DFT results

1. Ba$_2$CuTaS$_5$ (barium copper tantalum sulfide) (space group Cmc2$_1$): HSE06 computed bandgap energy 0.3 eV
2. V$_6$FeSi (vanadium iron silicide) (space group Pm$\bar{3}$): r2SCAN distance between nearest vanadium atoms 2.29 Å, first-neighbor distance r(V–Fe) 2.59 Å, first-neighbor distance r(V–Si) 2.61 Å